Formula	Space group	Theory	Remark	Energy of mixing from In4PAs3 and Al4PAs3 in the Pmm2 structure [meV/atom]
Al3InPAs3	Pmm2	GFN1-xTB (tight binding)	-	-186.5
Al2 As3 In2 P1	No. 25	DFT-LDA	doubtful: it includes the strain energy of another functional's geometry	8.767